AgCsSTe$_{2}$Zr in No. 11 by r2SCAN+rVV10 => formation energy -1.17 eV/atom
LiSe$_{4}$Ta$_{2}$ in No. 51 by r2SCAN => formation energy -1.09 eV/atom
Zr2Ru3OsSi2 in R3m by r2SCAN => formation energy -0.71 eV/atom
As$_{15}$Ga$_{15}$MnSe in No. 160 by r2SCAN => formation energy -0.46 eV/atom
Cu$_{3}$S$_{12}$Sb$_{4}$Sr$_{4}$ in No. 1 by r2SCAN+rVV10 => formation energy -1.04 eV/atom
V2Tc in P-3m1 by r2SCAN => formation energy -0.37 eV/atom
NaGeSi2BO8 in P-1 by r2SCAN+rVV10 => formation energy -2.60 eV/atom
ScFe2Co4Pt9 in P4/mmm by r2SCAN => formation energy -0.41 eV/atom
N$_{4}$TiW$_{2}$ in No. 164 by r2SCAN => formation energy -0.61 eV/atom
Hf$_{15}$N$_{29}$Sc$_{13}$ in No. 160 by r2SCAN+rVV10 => formation energy -2.14 eV/atom
Ag$_{47}$S$_{24}$Tl in No. 6 by r2SCANh => formation energy -0.16 eV/atom
AgMgNaO$_{4}$Si in No. 7 by r2SCAN+rVV10 => formation energy -2.33 eV/atom
Bi$_{2}$CsKNb$_{2}$O$_{12}$W in No. 5 by r2SCAN => formation energy -2.26 eV/atom
CsTh6Al7Sn2Si9 in P-6m2 by r2SCAN => formation energy -0.44 eV/atom
CaCuVO4F in C2/c by r2SCAN => formation energy -2.53 eV/atom
Cr$_{2}$MgN$_{3}$ in No. 164 by r2SCAN => formation energy -0.86 eV/atom
AgGaMg$_{3}$Te$_{5}$ in No. 4 by r2SCAN+rVV10 => formation energy -0.72 eV/atom
CaCuP in No. 194 by r2SCANh => formation energy -1.02 eV/atom
Hf$_{2}$LuN$_{5}$Zr in No. 63 by r2SCAN => formation energy -1.92 eV/atom
BeN$_{4}$Si$_{2}$Zn in No. 82 by HSE06 => formation energy -1.04 eV/atom
NiAs-type BaO in P63/mmc by r2SCAN => formation energy -2.74 eV/atom [expt.: BaO (Fm-3m): formation enthalpy -553.5 kJ/mol]
Ag$_{23}$F$_{48}$KNi$_{7}$Y in No. 2 by r2SCAN+U => formation energy -1.71 eV/atom
Ba$_{4}$Pt$_{2}$Se in No. 166 by r2SCAN+rVV10 => formation energy -1.15 eV/atom
ordered Hg$_{0.5}$Cd$_{0.5}$Pd$_{2}$Te$_{6}$ in No. 2 by r2SCAN+rVV10 => formation energy -0.26 eV/atom